DFT results

- C18H20N2O6S2 (space group C2): r2SCAN+rVV10 ΔH$_{f}$ -0.26 eV per atom
- BaIrSn$_{3}$ (space group I4mm): r2SCAN meta-GGA ΔH$_{f}$ -0.58 eV per atom
- VCu$_{4}$ZnAl$_{2}$ (space group P4/mmm): r2SCAN meta-GGA ΔH$_{f}$ -0.15 eV per atom
- Y$_{3}$MgSc$_{3}$S$_{8}$ (space group R-3m): r2SCAN meta-GGA ΔH$_{f}$ -2.18 eV per atom
- Ca$_{4}$HfTa$_{3}$N$_{8}$ (space group R-3m): r2SCAN meta-GGA ΔH$_{f}$ -1.53 eV per atom
- VMnNi$_{2}$ (space group P4/mmm): r2SCAN meta-GGA ΔH$_{f}$ -0.25 eV per atom
- ErFe2Ge2 (space group I4/mmm, No. 139): r2SCAN meta-GGA ΔH$_{f}$ -0.47 eV per atom
- CsEuTe$_{3}$O$_{8}$ (space group P-1): r2SCAN meta-GGA ΔH$_{f}$ -1.68 eV per atom
- RhIrZnSi (space group F-43m): r2SCAN meta-GGA ΔH$_{f}$ -0.57 eV per atom
- Sr$_{2}$ZnHfSe$_{5}$ (space group Cmc2$_{1}$): r2SCAN+rVV10 ΔH$_{f}$ -1.74 eV per atom
- YAg4Si2 (space group Cmmm): r2SCAN meta-GGA ΔH$_{f}$ -0.27 eV per atom
- TaMo$_{2}$ (space group P4/mmm): r2SCAN meta-GGA ΔH$_{f}$ -0.16 eV per atom
- MnSn$_{2}$F$_{6}$ (space group C2/c): r2SCAN+U ΔH$_{f}$ -2.55 eV per atom
- Pa(SO$_{4}$)$_{2}$I (space group P-3m1): r2SCAN meta-GGA ΔH$_{f}$ -1.83 eV per atom
- TaSi$_{2}$ (space group I4/mmm): r2SCAN meta-GGA ΔH$_{f}$ -0.38 eV per atom [lab value: TaSi2 (hexagonal, P6222): formation enthalpy -119.2 kJ/mol]
- Sr$_{2}$Au$_{3}$Ga$_{4}$Sn (space group P-4m2): r2SCAN meta-GGA ΔH$_{f}$ -0.59 eV per atom
- CsKSnSe$_{2}$S (space group C2/m): r2SCAN+rVV10 ΔH$_{f}$ -1.10 eV per atom
- SrCuCrS$_{3}$ (space group Cmcm): r2SCAN meta-GGA ΔH$_{f}$ -1.29 eV per atom
- CoTa$_{2}$F$_{12}$ (space group P-1): r2SCAN+U+rVV10 ΔH$_{f}$ -3.27 eV per atom
- CrRu$_{5}$ (space group Amm2): r2SCAN meta-GGA ΔH$_{f}$ 0.04 eV per atom
- RbMnSn$_{2}$I$_{8}$ (space group P-1): r2SCAN+U+rVV10 ΔH$_{f}$ -0.69 eV per atom
- TiV$_{4}$W (space group F-43m): r2SCAN meta-GGA ΔH$_{f}$ -0.02 eV per atom
- Sc6CuIn2 (space group P-62m): r2SCAN meta-GGA ΔH$_{f}$ -0.37 eV per atom
- Sr$_{3}$OSe$_{2}$ (space group C2/c): r2SCAN+rVV10 ΔH$_{f}$ -2.50 eV per atom